Relaxed structures from a DFT study of an O vacancy near the interface of orthorhombic Hf0.5Zr0.5O2(100) on amorphous Al2O3

They can include metastable forms and reference structures, such as a clean host or a free molecule. Learned potentials proposed many of the starting structures, and made any amorphous part.

A periodic cell (Al54Hf25O180Zr25), relaxed in r2SCAN:
284
Lattice="11.3069 0 0 0.0483 11.343 0 0 0 24.4208" pbc="T T T"
O 7.052 3.874 0.014
O 8.539 6.178 0.106
O 5.866 7.239 0.12
O 3.444 8.222 0.077
O 4.498 10.755 0.097
O 6.351 1.394 0.16
O 1.379 3.458 0.168
O 4.659 4.46 0.237
O 7.607 9.17 0.327
O 8.964 2.18 0.448
O 10.101 10.211 0.38
O 11.047 6.501 0.52
O 1.823 11.009 0.527
Zr 4.13 6.434 1.032
Zr 1.903 1.705 1.142
Zr 8.815 4.305 1.134
Zr 6.444 10.902 1.091
Zr 11.086 8.383 1.25
Hf 1.041 5.122 1.408
Hf 7.506 7.339 1.427
Hf 5.569 2.947 1.489
Hf 3.237 9.751 1.461
Hf 9.908 0.683 1.582
O 3.788 1.803 1.795
O 10.613 4.05 2.041
O 1.537 8.612 2.07
O 8.206 11.106 2.093
O 5.947 6.124 2.16
O 9.443 7.979 2.427
O 0.444 1.166 2.523
O 7.331 3.398 2.543
O 2.793 5.673 2.505
O 5.071 10.215 2.507
O 8.359 5.734 2.748
O 3.876 8.007 2.706
O 6.032 1.221 2.777
O 1.625 3.44 2.766
O 10.603 10.298 2.856
O 0.367 6.417 3.098
O 7.084 8.597 3.099
O 2.644 10.926 3.147
O 9.426 1.821 3.247
O 4.882 3.924 3.184
Zr 8.839 9.688 3.732
Zr 4.326 0.644 3.781
Zr 11.158 2.93 3.794
Zr 6.598 5.14 3.822
Zr 2.119 7.442 3.788
Hf 7.576 1.824 4.09
Hf 3.082 4.107 4.098
Hf 9.863 6.395 4.063
Hf 5.328 8.648 4.114
Hf 0.817 10.917 4.122
O 3.16 2.044 4.621
O 9.998 4.367 4.652
O 5.428 6.606 4.663
O 0.947 8.871 4.653
O 7.723 11.116 4.673
O 0.149 1.301 5.148
O 2.416 5.834 5.117
O 9.211 8.111 5.101
O 4.69 10.387 5.147
O 6.941 3.531 5.166
O 5.801 1.298 5.409
O 1.316 3.571 5.405
O 8.087 5.846 5.362
O 3.556 8.129 5.38
O 10.364 10.381 5.432
O 8.84 2.024 5.846
O 4.347 4.288 5.83
O 11.125 6.575 5.81
O 6.613 8.836 5.817
O 2.101 11.095 5.849
Zr 1.948 1.808 6.429
Zr 8.742 4.094 6.411
Zr 4.231 6.36 6.412
Zr 11.013 8.634 6.414
Zr 6.512 10.901 6.425
Hf 9.984 0.62 6.741
Hf 0.957 5.154 6.727
Hf 7.772 7.419 6.723
Hf 5.5 2.879 6.752
Hf 3.263 9.696 6.761
O 6.088 6.243 7.242
O 3.789 1.714 7.305
O 10.585 3.974 7.295
O 1.545 8.575 7.298
O 8.326 10.815 7.328
O 2.735 5.657 7.707
O 0.463 1.105 7.752
O 7.267 3.407 7.768
O 9.533 7.945 7.774
O 5.054 10.192 7.822
O 8.461 5.669 7.989
O 3.912 7.947 8.007
O 10.66 10.197 8.036
O 6.151 1.149 8.059
O 1.616 3.388 8.061
O 9.406 1.755 8.5
O 4.9 3.977 8.495
O 0.382 6.28 8.459
O 7.17 8.5 8.461
O 2.693 10.797 8.514
Zr 6.635 5.151 9.026
Zr 2.136 7.373 9.024
Zr 4.399 0.572 9.073
Zr 11.114 2.858 9.07
Zr 8.854 9.703 9.101
Hf 0.83 10.808 9.312
Hf 7.614 1.841 9.44
Hf 3.106 3.993 9.379
Hf 9.893 6.381 9.367
Hf 5.394 8.571 9.423
O 5.377 6.526 9.83
O 3.194 1.958 9.945
O 0.939 8.796 9.92
O 10.063 4.353 10
O 7.715 11.162 9.984
O 2.454 5.716 10.25
O 0.196 1.179 10.322
O 7.014 3.575 10.371
O 9.311 8.098 10.429
O 4.749 10.32 10.528
O 8.068 5.877 10.556
O 10.313 10.421 10.636
O 5.739 1.336 10.745
O 1.309 3.467 10.738
O 3.533 8.051 10.677
O 6.794 8.879 11.016
O 8.889 2.003 11.182
O 4.365 4.213 11.239
O 11.131 6.585 11.193
O 2.116 10.9 11.204
Zr 1.885 1.538 11.553
Zr 8.627 4.154 11.68
Zr 4.115 6.262 11.653
Zr 11.074 8.739 11.664
Zr 6.526 10.85 11.735
Hf 0.81 5.035 11.92
Hf 7.892 7.407 11.98
Hf 3.407 9.529 12.133
Hf 10.012 0.593 12.187
Hf 5.345 2.729 12.243
O 5.921 6.818 12.35
O 10.458 4.089 12.672
O 2.369 5.917 12.746
O 8.46 10.653 12.706
O 3.439 1.943 12.779
O 1.522 8.517 12.8
O 0.396 1.605 12.956
O 7.105 3.385 12.998
O 8.331 5.696 13.122
O 9.689 8.059 13.137
O 11.127 10.337 13.118
O 5.21 9.802 13.198
O 6.152 0.917 13.251
O 3.835 7.697 13.454
O 7.391 8.258 13.831
O 9.423 1.934 13.921
O 1.385 3.856 13.888
Al 5.647 7.759 13.921
O 2.879 10.43 13.917
Al 10.976 2.94 13.958
O 4.432 3.773 14.149
Al 2.127 7.143 14.067
Al 8.689 9.49 14.09
Al 2.904 2.885 14.194
Al 1.21 9.9 14.203
Al 7.912 2.688 14.388
O 0.328 6.334 14.474
Al 7.707 5.694 14.781
O 5.951 6.046 14.793
Al 10.195 7.328 14.752
Al 6.409 0.326 14.887
Al 4.228 9.927 15.025
Al 4.504 5.139 15.229
O 1.586 8.405 15.299
O 7.796 10.544 15.263
O 8.141 4.095 15.44
Al 0.991 4.923 15.41
O 2.786 5.791 15.367
O 10.052 9.032 15.393
O 5.288 8.501 15.511
O 6.971 1.822 15.553
O 2.326 2.117 15.565
O 10.851 3.798 15.594
O 0.783 10.966 15.632
O 8.928 6.589 15.736
O 5.069 11.298 15.832
Al 1.638 0.904 16.511
O 3.248 9.909 16.541
Al 11.025 9.947 16.579
Al 9.429 3.877 16.673
O 4.468 4.857 16.985
Al 6.125 8.114 17.031
Al 2.212 8.623 16.96
Al 8.22 10.264 16.958
O 1.186 5.207 17.226
Al 7.318 1.964 17.255
O 9.073 2.251 17.337
O 7.857 8.596 17.338
O 6.666 6.409 17.394
O 9.818 10.856 17.429
Al 2.94 5.65 17.486
Al 4.339 10.964 17.521
O 7.273 0.24 17.737
O 0.444 1.383 17.748
Al 8.571 6.821 17.682
O 2.795 0.638 17.842
O 3.097 7.373 17.779
O 0.729 9.177 17.815
O 6.452 3.196 18.035
Al 5.947 4.862 17.982
O 9.107 5.009 17.959
O 5.34 9.376 17.973
O 10.353 7.159 18.196
Al 10.098 1.107 18.308
Al 0.211 5.849 18.572
O 5.059 0.247 19.041
Al 1.644 1.128 19.144
O 3.125 5.36 19.307
Al 11.316 8.325 19.272
Al 6.909 0.038 19.451
O 1.2 7.009 19.487
O 8.071 6.655 19.59
O 1.699 2.877 19.736
O 5.936 4.96 19.749
Al 5.013 9.186 19.676
O 10.243 2.142 19.803
O 10.886 4.77 19.814
Al 3.05 7.247 19.771
O 8.888 0.176 19.889
Al 9.063 5.081 19.927
O 4.977 7.439 19.899
O 3.216 9.219 19.881
O 0.529 11.213 19.917
O 9.762 8.876 20.125
O 6.876 1.559 20.312
O 4.463 2.836 20.304
O 8.153 3.654 20.338
Al 3.074 3.907 20.252
Al 4.421 1.081 20.44
Al 0.117 3.232 20.422
Al 6.321 3.303 20.378
O 6.473 9.974 20.396
O 2.741 0.584 20.492
Al 6.34 6.491 20.5
Al 8.647 1.938 20.632
Al 10.298 10.559 20.644
Al 2.016 10.292 20.709
O 0.735 9.009 20.938
Al 8.833 7.603 21.067
O 9.275 5.932 21.585
O 7.198 7.762 21.618
O 2.905 7.252 21.789
O 2.492 4.366 21.934
O 4.968 0.323 21.976
O 0.245 2.808 22.137
Al 6.29 10.345 22.135
O 6.261 3.185 22.25
O 5.687 5.923 22.239
O 8.813 1.96 22.403
Al 0.088 8.216 22.367
O 5.095 8.963 22.444
O 2.626 10.224 22.441
O 10.383 10.683 22.397
O 0.339 6.461 22.462
Al 2.021 5.981 22.631
O 9.609 8.189 22.741
Al 3.383 8.65 22.788
Al 1.815 3.041 22.93
Al 6.059 7.546 22.881
Al 3.629 0.176 23.144
Al 5.812 4.527 23.286
Al 9.979 5.971 23.28
O 2.771 1.673 23.417
Al 10.228 2.485 23.413
Al 8.862 9.771 23.448
Al 7.415 2.342 23.473
O 9.992 4.232 23.775
O 0.701 8.951 23.81
Al 0.304 10.752 23.812
O 11.209 1.176 24.269
O 2.368 5.869 24.354

A periodic cell (Al54Hf25O180Zr25, charge +2), relaxed in HSE06:
284
Lattice="11.3069 0 0 0.0483 11.343 0 0 0 24.4208" pbc="T T T"
O 7.124 3.962 0.049
O 7.586 8.858 0.047
O 6.31 1.507 0.075
O 1.386 3.345 0.143
O 8.619 6.154 0.124
O 3.626 8.163 0.141
O 4.553 10.735 0.122
O 4.755 4.546 0.229
O 10.146 9.974 0.437
O 9.057 2.209 0.544
O 11.131 6.385 0.478
O 1.842 10.955 0.513
Zr 1.942 1.618 1.139
Zr 8.891 4.261 1.145
Zr 4.161 6.395 1.093
Zr 11.152 8.183 1.292
Zr 6.297 11.191 1.277
Hf 1.107 5.028 1.405
Hf 5.549 3.07 1.457
Hf 7.574 7.259 1.509
Hf 3.245 9.729 1.491
Hf 9.903 0.623 1.58
O 3.823 1.826 1.753
O 8.159 11.002 1.906
O 10.663 4.077 2.08
O 1.565 8.643 2.095
O 5.955 6.238 2.246
O 9.442 7.955 2.421
O 0.44 1.162 2.494
O 2.791 5.675 2.529
O 7.315 3.424 2.554
O 5.022 10.262 2.571
O 6.025 1.252 2.775
O 1.651 3.413 2.775
O 8.366 5.709 2.765
O 3.873 8.021 2.753
O 10.524 10.351 2.927
O 0.364 6.516 3.021
O 7.077 8.633 3.045
O 2.633 11.001 3.116
O 9.416 1.797 3.223
O 4.88 3.994 3.163
Zr 4.297 0.648 3.843
Zr 11.164 2.908 3.789
Zr 2.124 7.46 3.814
Zr 8.804 9.667 3.756
Zr 6.606 5.149 3.862
Hf 7.599 1.874 4.124
Hf 3.081 4.124 4.124
Hf 9.893 6.378 4.085
Hf 5.341 8.644 4.142
Hf 0.8 10.921 4.132
O 3.187 2.075 4.639
O 7.733 11.149 4.618
O 10.022 4.359 4.656
O 5.473 6.631 4.714
O 0.972 8.893 4.665
O 0.153 1.309 5.141
O 2.417 5.853 5.12
O 9.228 8.114 5.083
O 6.942 3.561 5.183
O 4.697 10.4 5.162
O 5.816 1.313 5.403
O 1.323 3.575 5.404
O 8.113 5.849 5.368
O 3.576 8.136 5.397
O 10.389 10.38 5.475
O 8.85 2.053 5.835
O 4.364 4.324 5.821
O 11.152 6.594 5.782
O 6.669 8.887 5.784
O 2.131 11.137 5.824
Zr 1.942 1.821 6.44
Zr 8.75 4.109 6.432
Zr 4.232 6.376 6.434
Zr 11.016 8.644 6.43
Zr 6.514 10.924 6.427
Hf 0.962 5.162 6.738
Hf 7.771 7.432 6.732
Hf 9.983 0.631 6.754
Hf 5.492 2.898 6.767
Hf 3.258 9.718 6.773
O 3.778 1.752 7.311
O 10.581 4.011 7.304
O 6.085 6.287 7.258
O 1.535 8.621 7.31
O 8.315 10.855 7.322
O 0.461 1.128 7.743
O 2.732 5.686 7.706
O 7.265 3.435 7.758
O 9.53 7.968 7.762
O 5.058 10.223 7.806
O 8.452 5.692 7.987
O 3.897 7.974 8.009
O 6.138 1.175 8.052
O 1.605 3.413 8.062
O 10.639 10.223 8.055
O 0.382 6.325 8.439
O 7.172 8.541 8.444
O 9.409 1.796 8.486
O 4.9 4.012 8.485
O 2.694 10.835 8.501
Zr 6.632 5.174 9.026
Zr 2.125 7.397 9.022
Zr 4.391 0.597 9.069
Zr 11.109 2.88 9.069
Zr 8.846 9.726 9.103
Hf 0.829 10.827 9.319
Hf 7.612 1.863 9.434
Hf 3.106 4.01 9.386
Hf 9.893 6.402 9.367
Hf 5.393 8.586 9.417
O 5.382 6.547 9.827
O 0.944 8.822 9.93
O 3.198 1.979 9.954
O 10.081 4.383 10.002
O 7.723 11.187 9.983
O 2.452 5.745 10.241
O 0.197 1.21 10.305
O 7.034 3.607 10.342
O 9.306 8.129 10.419
O 8.074 5.898 10.547
O 4.744 10.345 10.508
O 10.314 10.446 10.645
O 5.741 1.361 10.726
O 1.311 3.492 10.731
O 3.531 8.069 10.66
O 6.795 8.914 10.999
O 8.893 2.039 11.168
O 4.362 4.246 11.225
O 11.127 6.626 11.176
O 2.104 10.941 11.191
Zr 1.862 1.572 11.547
Zr 4.095 6.287 11.639
Zr 8.618 4.171 11.663
Zr 11.06 8.768 11.659
Zr 6.51 10.874 11.708
Hf 0.79 5.066 11.9
Hf 7.877 7.429 11.963
Hf 3.378 9.55 12.107
Hf 9.995 0.623 12.187
Hf 5.311 2.744 12.239
O 5.901 6.856 12.326
O 10.444 4.138 12.659
O 2.351 5.927 12.74
O 8.431 10.691 12.709
O 3.402 1.989 12.774
O 1.498 8.547 12.787
O 0.369 1.653 12.939
O 7.087 3.401 12.964
O 8.313 5.723 13.1
O 9.676 8.099 13.137
O 11.104 10.363 13.125
O 6.106 0.927 13.218
O 5.193 9.804 13.163
O 3.803 7.715 13.416
O 7.386 8.262 13.835
O 9.405 1.995 13.914
O 1.353 3.874 13.931
Al 5.617 7.818 13.861
O 2.857 10.455 13.888
Al 10.946 2.996 13.951
Al 2.098 7.173 14.043
O 4.404 3.814 14.134
Al 8.672 9.519 14.076
Al 2.882 2.913 14.204
Al 1.192 9.928 14.197
Al 7.893 2.746 14.368
O 0.307 6.383 14.462
Al 7.668 5.77 14.74
Al 10.176 7.368 14.746
Al 6.4 0.346 14.844
O 5.917 6.106 14.785
Al 4.203 9.956 14.983
Al 4.473 5.187 15.198
O 1.562 8.433 15.286
O 7.784 10.572 15.261
O 8.044 4.165 15.422
Al 0.95 4.976 15.402
O 2.752 5.822 15.372
O 5.256 8.536 15.448
O 10.017 9.065 15.421
O 6.975 1.832 15.513
O 2.367 2.102 15.573
O 10.775 3.905 15.584
O 0.771 10.985 15.647
O 8.927 6.594 15.747
O 5.057 11.323 15.789
Al 1.683 0.891 16.513
O 3.211 9.944 16.5
Al 9.338 4.047 16.636
Al 11.023 9.964 16.593
Al 6.137 8.148 16.921
Al 2.201 8.634 16.941
Al 8.239 10.314 16.941
O 4.455 4.896 16.953
Al 7.326 2.014 17.2
O 9.079 2.375 17.243
O 1.148 5.22 17.225
O 7.855 8.645 17.308
O 6.642 6.474 17.415
Al 2.908 5.643 17.455
O 9.834 10.925 17.459
Al 4.335 11 17.453
Al 8.536 6.898 17.679
O 7.359 0.316 17.764
O 0.509 1.389 17.767
O 3.041 7.362 17.787
O 0.704 9.148 17.819
O 5.293 9.385 17.827
O 2.8 0.614 17.869
Al 5.946 4.869 17.911
O 6.442 3.217 17.972
O 8.91 5.082 18.013
Al 10.139 1.255 18.104
O 10.309 7.11 18.296
Al 0.204 5.807 18.613
O 5.077 0.275 18.962
Al 1.672 1.04 19.199
O 3.07 5.296 19.293
Al 0.036 8.312 19.305
Al 6.88 0.056 19.436
O 1.173 6.953 19.533
Al 4.891 9.114 19.46
O 10.82 4.625 19.732
O 5.881 4.954 19.688
O 7.919 6.896 19.72
O 10.124 1.976 19.762
O 1.651 2.774 19.792
Al 2.999 7.178 19.759
O 3.162 9.155 19.816
Al 9.024 5.072 19.925
O 4.912 7.419 19.869
O 9.835 8.91 20.13
O 6.364 9.847 20.143
O 0.551 11.179 20.058
O 8.634 0.06 20.226
Al 3.022 3.836 20.246
O 4.441 2.814 20.336
O 8.123 3.625 20.339
Al 6.284 6.481 20.349
Al 4.506 1.058 20.419
O 6.73 1.586 20.372
Al 0.025 3.09 20.395
Al 6.263 3.368 20.428
O 2.831 0.494 20.526
Al 8.536 1.879 20.671
Al 10.233 10.585 20.698
Al 2.061 10.213 20.769
O 0.818 8.915 20.994
Al 8.888 7.709 21.077
O 9.308 5.984 21.488
O 2.994 7.122 21.835
Al 6.217 10.061 21.823
O 2.495 4.225 21.947
O 5.116 0.171 21.955
O 0.166 2.676 22.12
O 6.523 6.357 22.097
O 7.765 9.007 22.088
O 6.222 3.59 22.267
O 0.46 6.261 22.437
Al 0.325 8.017 22.393
O 2.821 10.056 22.434
O 8.667 1.958 22.46
O 5.277 8.804 22.541
O 10.272 10.512 22.475
Al 2.124 5.818 22.665
O 9.863 7.903 22.802
Al 3.558 8.487 22.83
Al 1.769 2.887 22.889
Al 3.708 0.082 23.12
Al 10.044 5.936 23.23
Al 6.64 7.843 23.165
O 2.773 1.544 23.372
Al 10.16 2.418 23.445
Al 7.238 2.551 23.362
Al 6.111 5.049 23.418
Al 9.102 9.398 23.443
O 9.976 4.192 23.729
O 0.811 8.845 23.837
Al 0.297 10.61 23.878
O 11.139 1.026 24.241
O 2.446 5.801 24.388
O 5.979 6.757 24.371

A periodic cell (Al54Hf25O180Zr25, charge +1, net moment 1 μB), relaxed in HSE06:
284
Lattice="11.3069 0 0 0.0483 11.343 0 0 0 24.4208" pbc="T T T"
O 7.125 3.961 0.033
O 6.271 1.547 0.088
O 8.63 6.139 0.146
O 3.631 8.174 0.13
O 7.565 8.814 0.064
O 4.496 10.767 0.11
O 1.37 3.374 0.156
O 4.743 4.531 0.232
O 10.124 9.997 0.415
O 9.046 2.204 0.538
O 11.147 6.408 0.491
O 1.82 10.973 0.52
Zr 1.927 1.635 1.134
Zr 8.884 4.259 1.141
Zr 4.163 6.399 1.076
Zr 6.33 11.141 1.143
Zr 11.139 8.226 1.263
Hf 1.101 5.046 1.413
Hf 5.551 3.055 1.455
Hf 7.566 7.25 1.49
Hf 3.238 9.734 1.474
Hf 9.891 0.614 1.56
O 3.802 1.835 1.778
O 8.159 10.983 1.922
O 10.656 4.083 2.088
O 1.555 8.634 2.09
O 5.946 6.226 2.239
O 9.446 7.946 2.412
O 0.429 1.159 2.487
O 2.8 5.668 2.528
O 5.052 10.248 2.513
O 7.313 3.423 2.551
O 6.042 1.229 2.731
O 3.867 8.022 2.748
O 1.641 3.413 2.781
O 8.363 5.701 2.774
O 10.539 10.33 2.908
O 0.372 6.49 3.047
O 7.087 8.604 3.062
O 2.643 10.984 3.118
O 9.411 1.786 3.217
O 4.886 3.978 3.183
Zr 8.803 9.663 3.73
Zr 4.321 0.651 3.785
Zr 11.155 2.903 3.78
Zr 2.123 7.452 3.803
Zr 6.603 5.145 3.855
Hf 7.585 1.862 4.097
Hf 3.083 4.111 4.118
Hf 9.889 6.376 4.074
Hf 5.34 8.646 4.118
Hf 0.804 10.914 4.119
O 3.195 2.057 4.635
O 7.737 11.138 4.621
O 10.023 4.355 4.661
O 5.469 6.628 4.711
O 0.973 8.886 4.664
O 0.157 1.301 5.132
O 2.42 5.845 5.12
O 9.229 8.111 5.079
O 4.701 10.399 5.133
O 6.947 3.553 5.177
O 5.818 1.31 5.386
O 1.326 3.566 5.406
O 8.11 5.844 5.372
O 3.576 8.132 5.395
O 10.393 10.377 5.465
O 8.851 2.046 5.827
O 4.362 4.318 5.827
O 11.148 6.59 5.789
O 6.658 8.879 5.789
O 2.121 11.123 5.828
Zr 1.949 1.809 6.424
Zr 8.752 4.1 6.42
Zr 4.234 6.372 6.423
Zr 11.017 8.639 6.417
Zr 6.516 10.916 6.407
Hf 9.984 0.627 6.74
Hf 0.964 5.157 6.73
Hf 7.771 7.429 6.722
Hf 5.497 2.89 6.755
Hf 3.261 9.712 6.758
O 3.783 1.744 7.309
O 10.583 4.006 7.305
O 6.085 6.283 7.258
O 1.537 8.616 7.31
O 8.316 10.848 7.319
O 0.462 1.125 7.735
O 2.734 5.682 7.704
O 7.265 3.429 7.754
O 9.53 7.965 7.759
O 5.057 10.22 7.797
O 6.142 1.169 8.046
O 8.454 5.687 7.987
O 3.9 7.97 8.011
O 10.643 10.218 8.05
O 1.611 3.407 8.06
O 0.385 6.317 8.443
O 7.175 8.535 8.447
O 9.411 1.79 8.483
O 4.905 4.005 8.485
O 2.697 10.829 8.501
Zr 6.635 5.169 9.018
Zr 2.128 7.392 9.018
Zr 4.394 0.591 9.06
Zr 11.114 2.874 9.059
Zr 8.849 9.721 9.094
Hf 0.833 10.82 9.31
Hf 7.615 1.857 9.427
Hf 3.11 4.007 9.378
Hf 9.893 6.398 9.361
Hf 5.395 8.581 9.414
O 5.388 6.544 9.831
O 0.948 8.818 9.93
O 3.207 1.976 9.953
O 10.085 4.378 10.001
O 7.727 11.181 9.984
O 2.46 5.74 10.239
O 0.206 1.203 10.298
O 7.043 3.601 10.337
O 9.309 8.125 10.417
O 8.077 5.894 10.547
O 4.751 10.341 10.51
O 10.317 10.441 10.643
O 5.747 1.356 10.726
O 1.315 3.488 10.727
O 3.536 8.066 10.667
O 6.796 8.909 11.004
O 8.899 2.032 11.166
O 4.37 4.242 11.228
O 11.131 6.621 11.176
O 2.114 10.934 11.196
Zr 1.868 1.565 11.539
Zr 4.102 6.283 11.641
Zr 8.622 4.165 11.659
Zr 11.064 8.763 11.656
Zr 6.515 10.868 11.708
Hf 0.795 5.061 11.896
Hf 7.878 7.424 11.964
Hf 3.387 9.544 12.118
Hf 10.001 0.616 12.186
Hf 5.313 2.735 12.238
O 5.903 6.855 12.335
O 10.448 4.133 12.658
O 2.354 5.929 12.735
O 8.435 10.688 12.718
O 3.403 1.982 12.773
O 1.504 8.543 12.79
O 0.375 1.649 12.933
O 7.091 3.387 12.962
O 8.311 5.714 13.098
O 9.677 8.093 13.131
O 11.114 10.359 13.12
O 6.101 0.916 13.222
O 5.202 9.796 13.179
O 3.811 7.71 13.431
O 7.389 8.258 13.837
O 9.414 1.984 13.911
Al 10.953 2.99 13.948
O 1.357 3.875 13.921
Al 5.624 7.811 13.884
O 2.866 10.444 13.903
Al 2.105 7.167 14.048
O 4.403 3.805 14.137
Al 8.67 9.513 14.086
Al 2.88 2.907 14.201
Al 1.197 9.918 14.2
Al 7.9 2.732 14.366
O 0.308 6.378 14.464
Al 7.672 5.755 14.742
Al 10.176 7.362 14.741
Al 6.395 0.332 14.85
O 5.921 6.092 14.786
Al 4.209 9.946 15.007
Al 4.47 5.181 15.199
O 1.573 8.427 15.29
O 7.778 10.558 15.274
O 8.065 4.151 15.415
Al 0.954 4.97 15.403
O 2.752 5.819 15.362
O 10.026 9.058 15.41
O 6.984 1.817 15.509
O 5.269 8.529 15.482
O 2.349 2.101 15.566
O 10.786 3.886 15.585
O 0.773 10.975 15.646
O 8.922 6.598 15.737
O 5.06 11.315 15.811
Al 1.668 0.893 16.513
O 3.23 9.927 16.525
Al 9.348 4.011 16.643
Al 11.014 9.962 16.593
Al 2.201 8.632 16.949
O 4.446 4.892 16.951
Al 6.122 8.147 16.98
Al 8.215 10.306 16.965
Al 7.32 1.993 17.202
O 1.155 5.223 17.223
O 9.072 2.345 17.255
O 7.854 8.631 17.328
O 6.642 6.462 17.421
Al 2.912 5.649 17.468
O 9.817 10.911 17.453
Al 4.334 10.989 17.489
Al 8.545 6.881 17.67
O 7.322 0.301 17.779
O 0.481 1.384 17.756
O 3.063 7.368 17.78
O 0.705 9.154 17.815
O 2.784 0.616 17.866
O 6.439 3.216 17.938
Al 5.938 4.861 17.908
O 5.328 9.401 17.91
O 8.942 5.073 17.995
Al 10.119 1.227 18.151
O 10.316 7.123 18.275
Al 0.208 5.827 18.605
O 5.055 0.278 18.999
Al 1.635 1.056 19.185
O 3.082 5.32 19.297
Al 0.036 8.319 19.306
Al 6.876 0.077 19.479
O 1.193 6.974 19.508
Al 4.954 9.186 19.581
O 10.824 4.676 19.748
O 5.856 4.944 19.677
O 7.95 6.824 19.72
O 10.143 2.04 19.764
O 1.644 2.806 19.767
Al 3.03 7.217 19.753
O 3.189 9.178 19.837
Al 9.019 5.103 19.936
O 4.951 7.455 19.871
O 0.515 11.169 20.017
O 8.691 0.109 20.143
O 9.83 8.891 20.132
Al 3.021 3.856 20.24
O 4.427 2.823 20.314
O 8.111 3.661 20.334
Al 6.286 6.464 20.345
O 6.374 9.959 20.325
Al 4.433 1.07 20.431
O 6.76 1.611 20.376
Al 0.035 3.143 20.4
Al 6.252 3.369 20.441
O 2.759 0.519 20.515
Al 8.554 1.919 20.66
Al 10.221 10.573 20.683
Al 2.043 10.221 20.758
O 0.818 8.917 20.986
Al 8.897 7.683 21.1
O 9.317 5.98 21.529
O 3.02 7.151 21.831
O 2.501 4.249 21.943
O 4.991 0.286 21.965
O 0.167 2.716 22.118
O 6.446 6.302 22.088
O 7.799 8.783 22.065
Al 6.276 10.269 22.051
O 6.196 3.562 22.267
O 8.681 2.005 22.445
O 0.484 6.281 22.438
Al 0.335 8.039 22.409
O 2.784 10.076 22.43
O 5.293 8.873 22.546
O 10.268 10.503 22.451
Al 2.147 5.85 22.661
Al 3.586 8.53 22.818
Al 1.752 2.936 22.902
O 9.914 7.905 22.874
Al 3.638 0.119 23.12
Al 6.617 7.823 23.116
Al 10.065 5.961 23.257
O 2.716 1.577 23.396
Al 10.157 2.438 23.441
Al 7.228 2.533 23.351
Al 6.082 5.025 23.409
Al 9.031 9.409 23.414
O 10.002 4.207 23.753
O 0.832 8.877 23.844
Al 0.276 10.625 23.855
O 11.129 1.042 24.224
O 2.451 5.811 24.387
O 5.97 6.744 24.356
